Computed values

Task: estimate the r2SCAN meta-GGA result for intermetallic HfMn₂ (P6₃/mmc).
Answer: Drude plasma frequency 1.99 eV, RMS Fermi velocity 2.25 ×10⁵ m/s, interconnect figure of merit ρλ 29.7 ×10⁻¹⁶ Ω m², smallest principal plasma frequency 1.76 eV, maximum Drude plasma frequency 2.39 eV and ρ0λ along the best axis 21.4 ×10⁻¹⁶ Ω m²

Task: estimate the r2SCAN meta-GGA result for intermetallic ScNi₂Al₅ (Immm).
Answer: absorption cross section per unit volume of a small sphere in water from 400 to 700 nm 13 μm²/μm³ and absorption cross section per unit volume of a small sphere in water from 700 to 1350 nm 4.5 μm²/μm³

Task: estimate the r2SCAN meta-GGA result for the hafnium indium hydride HfInH (P6̄m2).
Answer: heat of formation -0.43 eV per atom

Task: estimate the r2SCAN meta-GGA result for intermetallic HfRh₆Zn₅ (Cmmm).
Answer: hafnium 5d density of states at the Fermi energy per eV per hafnium atom 0.19, rhodium 4d density of states at the Fermi energy per eV per rhodium atom 0.50 and zinc 3d density of states at the Fermi energy per eV per zinc atom 0.013